Calculated properties

Mg$_{3}$ZrAg$_{4}$ (space group P4/mmm, tetragonal) by r2SCAN => net spin moment 0.1 Bohr magnetons per atom
TiIr$_{6}$Al$_{5}$ (space group Immm, orthorhombic) by r2SCAN => maximum ρλ over the transport axes 106 ×10⁻¹⁶ Ω m²
LaScAu4Zn2 (space group R-3m) by r2SCAN => Sc quadrupolar coupling magnitude 0.347 MHz, highest pure quadrupole resonance frequency of scandium 0.074 MHz, EFG tensor eigenvalue V$_{zz}$ for Zn 4.09 ×10²¹ V/m², Zn quadrupolar asymmetry parameter η$_{Q}$ 0.00, Zn quadrupolar coupling magnitude 12.1 MHz, highest pure quadrupole resonance frequency of zinc 3.62 MHz
Li$_{4}$InOsO$_{6}$ (space group C2, monoclinic) by r2SCAN => EFG tensor eigenvalue V$_{zz}$ for In 4.00 ×10²¹ V/m², In quadrupolar asymmetry parameter η$_{Q}$ 0.32, In quadrupolar coupling magnitude 74.7 MHz, highest pure quadrupole resonance frequency of indium 12.3 MHz
Ni$_{5}$MnSe$_{8}$ (space group F-43m, cubic) by r2SCAN => log-log slope of magnetic moment versus volume 1.83, B 77.9 GPa
Hf$_{2}$V$_{3}$Rh (space group R-3m, rhombohedral) by r2SCAN => average net Bader charge per Hf atom 1.20 e, average net Bader charge per V atom -0.04 e, average net Bader charge per Rh atom -2.30 e
Sc$_{2}$CrAgC (space group P4/mmm, tetragonal) by r2SCAN => net spin moment 0.5 Bohr magnetons per atom
Ra3Am2O5Te (space group Pmmm) by r2SCAN => n-type DOS effective mass 4.7 m_0, N$_{c}$ at 300 K 2.5e+20 cm^-3, energy of the next same-spin conduction band above the lowest conduction band 0.08 eV, hole mass 10 m_0, density of states effective mass of holes 14 m_0, valence-band effective DOS at 300 K 1.4e+21 cm^-3
CoSnSb (space group F-43m, cubic) by r2SCAN => 400–700 nm absorption cross section per volume of a sphere in water in the small-particle limit 11 μm²/μm³, 700–1350 nm absorption cross section per volume of a sphere in water in the small-particle limit 5.9 μm²/μm³
Sr2Pd3Ga4Sn (space group P-4m2) by r2SCAN => maximum ρλ over the transport axes 55.0 ×10⁻¹⁶ Ω m²
Zr$_{2}$SnP (space group R3m, rhombohedral) by r2SCAN => mean imaginary dielectric constant ε₂ due to interband transitions at wavelengths of 800 to 2500 nm 25
C$_{8}$H$_{32}$Mg$_{2}$N$_{2}$O$_{24}$ (space group P-1, triclinic) by r2SCAN+rVV10 => mean atomic volume 9 Å^3/atom